Computed values

We ran r²SCAN on HfTi4As3 [Pnma] and found that its orientationally averaged coefficient of linear thermal expansion αL at 300 K from fully quasiharmonic r²SCAN calculations is 10.4 10⁻⁶/K, its fraction of the positive contribution to thermal expansion canceled by modes with negative Grüneisen parameters at 300 K (r2SCAN) is 0.00 %, its minimum eigenvalue of the thermal expansion tensor at T = 300 K calculated with r2SCAN is 5.4 10⁻⁶/K and its maximum directional CTE α_max (r2SCAN, 300 K) is 17.5 10⁻⁶/K.